optB88-vdW run on trigonal CaRhPtO6 [No. 149] finished: mean density of states in a window of roughly ±0.2 eV centred on EF = 0.457 states/eV per atom, spin polarization around the Fermi energy = -25.73 %, maximum atom-resolved spin moment = 0.980 μ_B
hybrid DFT (HSE06) run on RuPt [P-3m1], on the lattice of RuNi finished: mean density of states in a window of roughly ±0.2 eV centred on EF = 0.803 states/eV per atom, average electron speed at the Fermi level = 5.040 10⁵ m/s